Simulation summary

* BaPb2SrO4 (space group Cmmm): MACE-MPA-0 (machine-learned potential) (remark: doubtful: the cell and its end members may not have kept one structure) excess enthalpy over a mechanical mixture of Cmmm Ba3SrO4 and Cmmm Pb3SrO4 -21.72 meV per atom